DFT results

Crystal & Symmetry & System & Method & Remark & Equilibrium activation energy of diffusion by Pd vacancies, from its most stable site (Pd-rich) [eV] & Equilibrium activation energy of diffusion by Pd vacancies, from its most stable site (Si-rich) [eV] \\
\hline
Pd2 Si1 & P-62m & Ti in solid solution, chemical potentials bounded by the elemental phases or spontaneous vacancy formation, competing compounds not considered & optB86b-vdW on r²SCAN geometries & the same calculation in r2SCAN missed its lab check & 4.62 & 1.99 \\